O vacancy with added F near the amorphous Al$_2$O$_3$/amorphous SiO$_2$ interface, within non-crystalline Al$_2$O$_3$, 0.6 Å from interface no. 1 by HSE06 (remark: one site in one model; a metastable level; includes a wider rearrangement of the stack; this method missed its lab check) -> transition level above valence band of amorphous Al2O3 (0/-1) 3.70 eV